r²SCAN+rVV10 gives Pd1 Sb1 Sr1 in P-6m2 a net spin moment of 0.00 μ_B/atom.
r²SCAN predicts that YAG (Y3Al5O12) in Ia-3d has a net spin moment of 0.00 μ_B/atom.
r²SCAN predicts that Al2 Au7 Cd1 in I4/mmm has a net spin moment of 0.00 μ_B/atom.
rev-vdW-DF2 gives Pb1 Se2 Tl1 in R-3m a net spin moment of 0.00 μ_B/atom.
r²SCAN gives Ca1 Na2 O2 in P-3m1 a net spin moment of 0.00 μ_B/atom.
r²SCAN predicts that In2 O5 P1 in C2/m has a net spin moment of 0.00 μ_B/atom.
r²SCAN predicts that Hf2NbAl in Fm-3m has a net spin moment of 0.00 μ_B/atom.
r²SCAN predicts that Ag2 Se4 Si1 Zn1 in I-4 has a net spin moment of 0.00 μ_B/atom.
r²SCAN+rVV10 gives La2 Pb1 Te1 in P4/mmm a net spin moment of 0.00 μ_B/atom.
r²SCAN gives Ga1 Hf1 Rh1 in P-62m a net spin moment of 0.00 μ_B/atom.
r²SCAN predicts that Rh2 Sc1 Sn2 in Pmmn has a net spin moment of 0.00 μ_B/atom.
r²SCAN predicts that B3 Mn1 Ta3 in Cmcm has a net spin moment of 0.25 μ_B/atom.